Computed values

Task: estimate the one-shot HSE06 on r2SCAN+rVV10 orbitals and geometries result for a free-standing (100) film of 8 cation layers cut from tetragonal (P42/nmc) HfO2 (indexed on a 3.6 × 3.6 × 5.2 Å cell, with 1 × (3 O replaced by 2 N) on each face per 37 Å² cell) (remark: not checked against measurements; it may have no barrier to the lower form; only metastable; the k-mesh can miss a band edge).
Answer: ionisation potential averaged over the two faces 6.28 eV, electron affinity χ (two-surface average) 1.60 eV and theoretical band gap (counting any surface states) 4.7 eV

Task: estimate the one-shot HSE06 on r2SCAN+rVV10 orbitals and geometries result for a freestanding (110)-oriented rutile TiO2 (P42/mnm) film 8 cation layers thick (bare) (remark: not checked against measurements; the k-mesh can miss a band edge).
Answer: ionisation potential averaged over the two faces 8.27 eV